InCuRbCsCl₆ (space group F4̄3m, #216) by PET-MAD-S 1.6 (machine-learned potential) → lowest optical-branch frequency at the BZ center (negative for an imaginary mode) 41.19 cm^-1
L12 Cu₃Pd (space group Pm3̄m, #221) by r2SCAN → lowest optical-branch frequency at the BZ center (negative for an imaginary mode) 147.1 cm^-1
Ru-Cu-Al compound RuCuAl (space group F4̄3m, #216), (111) in-plane biaxial strain of -1.5% by PET-MAD-S 1.6 (machine-learned potential) → lowest optical-branch frequency at the BZ center (negative for an imaginary mode) 206.3 cm^-1
delafossite CuInO2 (space group R-3m) by LDA → lowest optical-branch frequency at the BZ center (negative for an imaginary mode) 119.2 cm^-1
Zn₃Cd₃S₅Te (space group P3m1, #156) by PET-OMat-S (machine-learned potential) → lowest optical-branch frequency at the BZ center (negative for an imaginary mode) 21.14 cm^-1
chromium molybdenum oxide Cr₃MoO₁₂ (space group I4mm, #107) by PET-OMat-S (machine-learned potential) → lowest optical-branch frequency at the BZ center (negative for an imaginary mode) -296.8 cm^-1
GaTe, sheet, +1.5% biaxial strain in its plane by PET-OMat-S (machine-learned potential) → lowest optical-branch frequency at the BZ center (negative for an imaginary mode) 41.59 cm^-1
tungsten molybdenum silicide WMo₂Si₆ (space group C222, #21) by PET-MAD-S 1.6 (machine-learned potential) → lowest optical-branch frequency at the BZ center (negative for an imaginary mode) 167.6 cm^-1